DFT results

* SrCa2Al in P4mm, (110) surface, 8.2 Å film: r2SCAN meta-GGA mean NN distance 3.408 Å, height difference between the highest and lowest nuclei in the film 5.879 Å, closest atom–atom distance 3.144 Å